- Sn4SiCGe4 [#1]: PET-MAD-S 1.6 (machine-learned potential) heat of formation 0.21 eV per atom
- Ba2SrS3(10-10) surface [#164], film 7.6 angstroms in thickness: DFT-HSE06 calculated electronic band gap 3.11 eV